| Compound | Space group | System | Functional | Remark | Result | lab value |
|---|---|---|---|---|---|---|
| TeP₂O₆Cl₂ | P3̄, no. 147 | - | SevenNet-0+D3(BJ) (machine-learned potential) | - | energy of formation -1.61 eV/atom | - |
| CaIrGaAl | C2/m, no. 12 | - | HSE | - | density of states within about 0.2 eV of the Fermi level 0.385 states/eV per atom | - |
| Ta₂Ti₃C₅ | R3̄m, no. 166 | neutral V_C (next to 3 Ta and 3 Ti), 40-site supercell | GGA-PBEsol | - | density of states within about 0.4 eV of the Fermi level 0.268 states/eV per atom | - |
| RhSn₂ | I4/mcm, no. 140 | Cr_Rh, 1 in every 8 substituted | r²SCAN | doubtful | net spin moment of the cell 2.856 μB | - |
| Ba₂BiInSe₅ | Cmc2₁, no. 36 | Ti_Bi, 16.7% Ti-doped | DD-r2SCANH | - | calculated widest gap near the Fermi level 1.812 eV; calculated gap between filled and empty levels 1.812 eV; net spin moment of the cell 1 μB; largest spin moment on one atom 0.908 μB | undoped Ba2BiInSe5 (Cmc21): optical gap 1.4 eV (powder, 298 K, diffuse reflectance) |
| (101̄1) LaY₄ surface | R3̄m, no. 166 | film thickness 9.2 Å | TASK | - | calculated band gap 0.00 eV | - |
| Sc₆Co₃AsP₂ | C2, no. 5 | - | GGA-PBEsol | - | volume 16.3 Å³/atom | - |
| ordered GaSe₀.₂₅S₀.₇₅ | C2/m, no. 12 | two-dimensional crystal, 1-layer | r2SCAN+D3(BJ)-ATM | - | calculated smallest direct gap 2.867 eV | - |
| Ag₃SiTe₄ | I4̄2m, no. 121 | - | r2SCAN+SOC | - | density of states within about 0.4 eV of the Fermi level 0.463 states/eV per atom | - |
| (100) Y₅PtS₄ surface | I4/mmm, no. 139 | film thickness 7.8 Å | HSE | - | calculated band gap 0.00 eV | - |
| CaAl₄O₇ | C2/c, no. 15 | Hf_Ca, 1 in every 4 substituted | LDA | doubtful | net spin moment of the cell 0.449 μB; largest spin moment on one atom 0.382 μB | - |
| (100) Hf₅CN₄ surface | C2/m, no. 12 | film thickness 9.2 Å | r²SCAN | - | density of states within about 0.2 eV of the Fermi level 0.254 states/eV per atom | - |
| La3Ir2 | R-3 | - | r2SCAN+SOC | - | density of states within about 0.4 eV of the Fermi level 0.757 states/eV per atom | - |
| (010) MgTi₅N₆ surface | C2/m, no. 12 | film thickness 13.4 Å | HSE12s | doubtful: it includes the strain energy of another functional's geometry | surface energy 3.45 J/m2 | - |
| 2H-TaSe₂ | - | Sn_Se, 1 in every 16 substituted | HSE06+D3(BJ) | - | substitution energy 1.83 eV | - |
| La₁₀Ag₈ZnCu | I4/mmm, no. 139 | - | HSE | - | density of states within about 0.4 eV of the Fermi level 0.783 states/eV per atom | - |
| Bi₃InSb₂Te₉ | Cm, no. 8 | two-dimensional crystal, 1-layer | HSE06+D3(BJ) | doubtful: it includes the strain energy of another functional's geometry | energy of formation -0.09 eV/atom | - |
| TaNb₂Mo₇W | Cm, no. 8 | - | r²SCAN | - | density of states within about 0.4 eV of the Fermi level 0.491 states/eV per atom; energy of mixing from TaNb2W8 and TaNb2Mo8 in the C2/m structure -0.757 meV/atom | - |
| YbCoIn₅ | P4/mmm, no. 123 | neutral V_In (12-fold site), pure-element reservoirs, 28-atom supercell | r²SCAN | - | defect formation energy 1.29 eV | - |
| ordered Sn₀.₁Si₀.₉ | Cm, no. 8 | In_Si (site 4 of 5), 1 in every 45 substituted | HSE | doubtful | substitution energy 1.22 eV | - |
| (110) Sc₄Ni₂GaGe₄ surface | C2/m, no. 12 | film thickness 7.6 Å | HSE12s | - | work function 3.33 eV | - |
| ZrHf₂Se₃S₃ | Cm, no. 8 | - | r²SCAN | - | hole mass (harmonic mean over directions) 0.659 m_e | - |
| (110) Zr₂CoNiSb₂ surface | I4̄2d, no. 122 | film thickness 6.4 Å | r²SCAN | - | mean distance to the nearest neighbour 2.543 Å; distance between the film's outermost nuclei 4.585 Å; shortest distance between two atoms 2.462 Å | - |
| Zr2FePtSbAs | Cc | - | GGA-PBEsol | - | energy of formation -0.85 eV/atom | - |
| Y₄IrIn | F4̄3m, no. 216 | Ag_Ir, 1 in every 4 substituted | GGA-PBEsol | - | density of states within about 0.4 eV of the Fermi level 0.890 states/eV per atom | - |
| (110) Sc₂RuSn surface | P4/mmm, no. 123 | film thickness 6.8 Å | SCAN+rVV10 | - | work function 4.11 eV | - |
| Cu₃AsS₄ | P4̄3m, no. 215 | Li_As, 1 in every 8 substituted | SCAN+rVV10 | doubtful: it includes the strain energy of another functional's geometry | substitution energy -0.97 eV | - |
| Na2MnSnO4 | P2/m | Al substituting for Mn, 1 in 4 | vdW-DF-cx | doubtful: it includes the strain energy of another functional's geometry | substitution energy -2.83 eV | - |
| (100) BaMgGa₃ surface | I4̄m2, no. 119 | film thickness 9.0 Å | r²SCAN | - | work function 3.39 eV | - |
| (110) Li₄IrO₄ surface | I4/m, no. 87 | film thickness 10.1 Å | GGA-PBEsol | not the ground state | electron affinity 3.93 eV | - |
| MgZrSn | - | (001) film, about 8 Å thick (on the ordered crystal's own axes), with Ge for the outermost Sn | GGA-PBEsol | - | density of states within about 0.2 eV of the Fermi level 1.121 states/eV per atom | - |
| (101) Ti₅Se₄ surface | I4/m, no. 87 | film thickness 6.5 Å | r2SCAN+D3(BJ)-ATM | - | work function 3.55 eV | - |